[rVV10] Hf2TiSSe5 (space group Cm), P substituting for Se (site 5 of 5), 1 in 15: substitution energy E_sub = 1.47 eV
[r²SCAN] Sr2MgMoO6 (space group P-1), Cl substituting for O (site 1 of 3), 1 in 24 (remark: doubtful): total spin magnetic moment of the cell = 1 μB
[SevenNet-0 (machine-learned potential)] tetragonal intermetallic Ru₂AuAl₃ (space group P4/mmm, no. 123): lowest zone-center optical phonon frequency (negative if imaginary) = 42.65 1/cm
[r²SCAN] tetragonal yttrium titanium germanide YTiGe(100) (space group I4/mmm, no. 139), t_film = 4.0 Å: net spin moment = 0.59 μ_B/atom
[r²SCAN] monoclinic Si₂GeSn (space group P2/m, no. 10): length of lattice vector a = 7.081 Å, lattice parameter b = 4.062 Å, c lattice constant = 7.123 Å
[HSE] Hf3ZrTi4As4 (space group Amm2): V/N = 17.3 Å^3/atom
[r²SCAN] Zr₂Se₃Te, 2D slab: E_vac − E_VBM = 5.37 eV
[PET-OMat-S (machine-learned potential)] orthorhombic intermetallic Sr₅Ca(010) (space group Pmmn, no. 59), t_film = 18.7 Å: surface energy γ = 0.34 J/m^2